Computed values

| crystal | space group | theory | result |
|---|---|---|---|
| NbV2S6 | C2/m | r²SCAN+rVV10 | unsigned quadrupole coupling constant (QCC) of V 4.62 MHz; highest nuclear quadrupole resonance frequency of vanadium 0.983 MHz |
| TlSn2Cl5 | I4/mcm, No. 140 | r²SCAN+rVV10 | cell volume per atom 27.1 Å3/atom |